First-principles data

La$_{2}$SbO$_{2}$ [Cmce] was studied in r²SCAN, where its net magnetization equals 0.00 Bohr magnetons per atom.
PrPt (010) [Cmcm] was studied in r²SCAN, where its adsorption energy of the undissociated CH$_{4}$ molecule with the r²SCAN meta-GGA equals -0.16 eV.
AgMgCl3 [R-3] was studied in r²SCAN, where its net magnetization equals 0.00 Bohr magnetons per atom.
Within r²SCAN+rVV10, the (100) surface of AlTaO4 [Cmmm] is found to have an ionization potential of 7.47 eV.
Within r²SCAN, AcPd2Ga [Pnma] is found to have a formation enthalpy of -0.86 eV per atom.
Within r²SCAN, NaVN$_{2}$ [P4$_{1}$2$_{1}$2] is found to have an average volume per atom of 13.7 A^3/atom.
Within GGA-PBE, LaTc$_{3}$B$_{2}$ [P6/mmm] is found to have a net magnetization of 0.00 Bohr magnetons per atom.
Within r²SCAN, Ti3OsGa5 [P-62m] is found to have an average volume per atom of 15.8 A^3/atom.
Within RPBE, YbPtSi (101) [Pnma] is found to have an E$_{ad}$ of N using RPBE of -0.75 eV.
Within r²SCAN, Pd$_{2}$ZrAl (10$\bar{1}$3) [P6$_{3}$/mmc] is found to have a γ$_{surf}$ of 1.77 J m-2.
Within r²SCAN, Pd$_{7}$TlH [F$\bar{4}$3m] is found to have a D$_{calc}$ of 12.33 g/cm³, an atomization energy per atom of 3.80 eV per atom and a Fermi-level density of states of 0.895 per eV per atom.
ScGa$_{5}$(BO$_{3}$)$_{6}$ [C2] was studied in r²SCAN, where its modulus of rigidity equals 109 GPa and its E-modulus equals 278 GPa.
TlGeCl$_{7}$ [P$\bar{3}$] was studied in HSE, where its computed band gap equals 3.71 eV.
Within HSE06+D3, Hg4Se3S5O28 [P1] is found to have a computed band gap of 3.95 eV.
Within r²SCAN, Ca$_{3}$YNi$_{6}$ [P2/m] is found to have a net magnetization of 0.00 Bohr magnetons per atom.
Al2O3: α-Al2O3 with 1 C and 2 H added, structure 1d39ac was studied in r²SCAN, where its relative energy (starting structure = 0) equals -7.63 eV.
Within r²SCAN, LiYCu$_{2}$P$_{2}$ [P$\bar{3}$m1] is found to have a D$_{calc}$ of 5.27 g/cm³, an energy relative to competing phases of -29 meV/atom, an atomization energy per atom of 4.29 eV per atom and a Fermi-level density of states of 0.05 per eV per atom.
Within a learned potential, on slabs that it relaxed and DFT didn't, Pd3H2 [P-3m1] (face: (0 0 1)) is found to have a Wulff-averaged surface energy from slabs optimized by a machine learning interatomic potential without DFT relaxation of 1.27 J m-2, an area fraction of the dominant facet family in the Wulff shape (MLIP-relaxed slabs, no DFT relaxation) of 50 %, a flatness of the Wulff polyhedron based on surface slabs relaxed only with a machine-learned force field of 1.4, a Wulff shape elongation (MLIP-relaxed slabs, no DFT relaxation) of 1, a Wulff shape sphericity (MLIP-relaxed slabs, no DFT relaxation) of 0.88 and an area fraction of {001} facets in the Wulff shape (MLIP-relaxed slabs, no DFT relaxation) of 33 %.
Within r²SCAN+rVV10, KBa$_{2}$Pt [P3m1] is found to have a net magnetization of 0.00 Bohr magnetons per atom.
SmCu2Si2 [I4/mmm] was studied in GGA-PBEsol, where its average volume per atom equals 15.7 A^3/atom.
The (20-23) surface of TiMoN2 [P63/mmc] was studied in r²SCAN, where its γ$_{surf}$ equals 1.27 J m-2.
HfTa [Cmme] was studied in r²SCAN+rVV10, where its net magnetization equals 0.00 Bohr magnetons per atom.
AcInSi [Imma] was studied in r²SCAN, where its D$_{calc}$ equals 7.40 g/cm³, its atomization energy per atom equals 4.15 eV per atom and its Fermi-level density of states equals 0.221 per eV per atom.
Within GGA-PBE, La$_{2}$ThN$_{3}$ [I4/mmm] is found to have a net magnetization of 0.00 Bohr magnetons per atom.